Calculated properties

Y2MnO2Se2 in P-4m2, no. 115 by DFT-r2SCAN -> stiffness matrix element C11 169 GPa, stiffness matrix element C12 42.9 GPa, stiffness matrix element C13 43.8 GPa, stiffness matrix element C33 110 GPa, stiffness matrix element C44 25.4 GPa, stiffness matrix element C66 47.9 GPa
C10H4N2S4 in P21/c by r2SCAN+rVV10 -> stiffness matrix element C11 17.3 GPa, stiffness matrix element C12 8.3 GPa, stiffness matrix element C13 5.8 GPa, stiffness matrix element C22 32.0 GPa, stiffness matrix element C23 7.7 GPa, stiffness matrix element C33 22.2 GPa
La6GeSb2 in Amm2, no. 38 by r2SCAN+rVV10 -> stiffness matrix element C11 75.9 GPa, stiffness matrix element C12 35.1 GPa, stiffness matrix element C13 33.9 GPa, stiffness matrix element C22 86.3 GPa, stiffness matrix element C23 39.4 GPa, stiffness matrix element C33 75.7 GPa
MgGa2TeO6 in C2/c by DFT-r2SCAN -> stiffness matrix element C46 5.3 GPa
CBrF3 in P2_1/c, no. 14 by r2SCAN+rVV10 -> stiffness matrix element C44 3.8 GPa, stiffness matrix element C55 3.3 GPa, stiffness matrix element C66 6.2 GPa, stiffness matrix element C15 -0.1 GPa, stiffness matrix element C25 -0.9 GPa, stiffness matrix element C35 0.0 GPa
LaPN2 in C2/c, no. 15 by DFT-r2SCAN -> stiffness matrix element C44 21.8 GPa, stiffness matrix element C55 40.6 GPa, stiffness matrix element C66 18.3 GPa, stiffness matrix element C15 -35.6 GPa, stiffness matrix element C25 -3.7 GPa, stiffness matrix element C35 -20.6 GPa
AgTeSe2 in P4/mmm, no. 123 by r2SCAN+rVV10 -> stiffness matrix element C11 95.2 GPa, stiffness matrix element C12 79.4 GPa, stiffness matrix element C13 42.1 GPa, stiffness matrix element C33 134 GPa, stiffness matrix element C44 15.4 GPa, stiffness matrix element C66 38.0 GPa
In2(SO4)3·5H2O in P-1 by r2SCAN+rVV10 -> stiffness matrix element C44 20.3 GPa, stiffness matrix element C55 21.0 GPa, stiffness matrix element C66 22.2 GPa, stiffness matrix element C14 0.8 GPa, stiffness matrix element C15 3.1 GPa, stiffness matrix element C16 -2.3 GPa
GeSi2S6 in C2/c by DFT-r2SCAN -> stiffness matrix element C44 19.7 GPa, stiffness matrix element C55 24.2 GPa, stiffness matrix element C66 40.4 GPa, stiffness matrix element C15 10.4 GPa, stiffness matrix element C25 7.5 GPa, stiffness matrix element C35 -3.2 GPa
NbWIr2 in P4/mmm, no. 123 by DFT-r2SCAN -> stiffness matrix element C11 430 GPa, stiffness matrix element C12 289 GPa, stiffness matrix element C13 216 GPa, stiffness matrix element C33 544 GPa, stiffness matrix element C44 184 GPa, stiffness matrix element C66 235 GPa
LaTi2Al20 in Fd-3m, no. 227 by DFT-r2SCAN -> stiffness matrix element C11 171 GPa, stiffness matrix element C12 53.4 GPa, stiffness matrix element C44 75.2 GPa
Ni4AuAl5 in P4/mmm, no. 123 by DFT-r2SCAN -> stiffness matrix element C11 230 GPa, stiffness matrix element C12 139 GPa, stiffness matrix element C13 144 GPa, stiffness matrix element C33 207 GPa, stiffness matrix element C44 95.0 GPa, stiffness matrix element C66 112 GPa
Sr2Ca4La in P3m1, no. 156 by DFT-r2SCAN -> stiffness matrix element C11 31.0 GPa, stiffness matrix element C12 15.4 GPa, stiffness matrix element C13 5.0 GPa, stiffness matrix element C33 37.7 GPa, stiffness matrix element C44 8.8 GPa, stiffness matrix element C14 -3.1 GPa
Cr2Ti3Nb(PO4)6 in P1, no. 1 by r2SCAN+U -> stiffness matrix element C24 -6.1 GPa, stiffness matrix element C25 6.6 GPa, stiffness matrix element C26 13.5 GPa, stiffness matrix element C34 -8.0 GPa, stiffness matrix element C35 14.6 GPa, stiffness matrix element C36 5.3 GPa
La6Ga2Sn in Immm, no. 71 by DFT-r2SCAN -> stiffness matrix element C44 19.1 GPa, stiffness matrix element C55 13.9 GPa, stiffness matrix element C66 15.9 GPa
Y6SiP2Te3 in C2/m, no. 12 by r2SCAN+rVV10 -> stiffness matrix element C46 -8.7 GPa
ZrNiRu2B in P4/mmm, no. 123 by DFT-r2SCAN -> stiffness matrix element C11 455 GPa, stiffness matrix element C12 136 GPa, stiffness matrix element C13 123 GPa, stiffness matrix element C33 424 GPa, stiffness matrix element C44 90.3 GPa, stiffness matrix element C66 114 GPa
Ba2SrWO6 in Fm-3m, no. 225 by DFT-r2SCAN -> stiffness matrix element C11 244 GPa, stiffness matrix element C12 51.8 GPa, stiffness matrix element C44 26.5 GPa
Ba2MgSn6 in P-3m1, no. 164 by DFT-r2SCAN -> stiffness matrix element C11 61.1 GPa, stiffness matrix element C12 29.4 GPa, stiffness matrix element C13 26.5 GPa, stiffness matrix element C33 79.0 GPa, stiffness matrix element C44 20.7 GPa, stiffness matrix element C14 -3.0 GPa
Y6AuSe5 in C2/m, no. 12 by DFT-r2SCAN -> stiffness matrix element C11 127 GPa, stiffness matrix element C12 36.4 GPa, stiffness matrix element C13 51.0 GPa, stiffness matrix element C22 127 GPa, stiffness matrix element C23 51.6 GPa, stiffness matrix element C33 111 GPa
CuRhSnS4 in Imma by DFT-r2SCAN -> stiffness matrix element C11 168 GPa, stiffness matrix element C12 52.8 GPa, stiffness matrix element C13 71.3 GPa, stiffness matrix element C22 162 GPa, stiffness matrix element C23 68.3 GPa, stiffness matrix element C33 149 GPa
BaCa2F7 in C2/m, no. 12 by DFT-r2SCAN -> stiffness matrix element C44 44.4 GPa, stiffness matrix element C55 27.7 GPa, stiffness matrix element C66 28.3 GPa, stiffness matrix element C15 -2.4 GPa, stiffness matrix element C25 -1.4 GPa, stiffness matrix element C35 0.7 GPa
ordered LaTe0.25Se0.25S0.5 in P2/m, no. 10 by r2SCAN+rVV10 -> stiffness matrix element C46 28.7 GPa
Ti2MoRh in P4/mmm, no. 123 by DFT-r2SCAN -> stiffness matrix element C11 255 GPa, stiffness matrix element C12 205 GPa, stiffness matrix element C13 125 GPa, stiffness matrix element C33 335 GPa, stiffness matrix element C44 58.5 GPa, stiffness matrix element C66 61.6 GPa
Mg2TiIr5B2 in P4/mbm by DFT-r2SCAN -> stiffness matrix element C11 374 GPa, stiffness matrix element C12 176 GPa, stiffness matrix element C13 141 GPa, stiffness matrix element C33 481 GPa, stiffness matrix element C44 118 GPa, stiffness matrix element C66 110 GPa
BaScSe3 in C2/m, no. 12 by r2SCAN+rVV10 -> stiffness matrix element C46 4.1 GPa
BaMgS2 in Cmcm, no. 63 by r2SCAN+rVV10 (remark: elastically unstable) -> stiffness matrix element C44 -0.9 GPa, stiffness matrix element C55 26.9 GPa, stiffness matrix element C66 43.9 GPa
Ag4Au4Al in I4/mmm, no. 139 by DFT-r2SCAN -> stiffness matrix element C11 145 GPa, stiffness matrix element C12 111 GPa, stiffness matrix element C13 126 GPa, stiffness matrix element C33 135 GPa, stiffness matrix element C44 53.1 GPa, stiffness matrix element C66 32.9 GPa
FeCoSb4 in P2/m, no. 10 by DFT-r2SCAN -> stiffness matrix element C46 0.8 GPa
MnIn2Se3S in P1 by r2SCAN+rVV10 -> stiffness matrix element C45 0.0 GPa, stiffness matrix element C46 -0.1 GPa, stiffness matrix element C56 0.2 GPa
Sr3Co4Si4 in I-43m, no. 217 by DFT-r2SCAN -> stiffness matrix element C11 156 GPa, stiffness matrix element C12 29.3 GPa, stiffness matrix element C44 47.3 GPa
Tutton's salt Rb2Ni(SO4)2·6H2O by r2SCAN+U -> stiffness matrix element C44 10.0 GPa, stiffness matrix element C55 15.7 GPa, stiffness matrix element C66 6.8 GPa, stiffness matrix element C15 -6.4 GPa, stiffness matrix element C25 1.3 GPa, stiffness matrix element C35 -2.9 GPa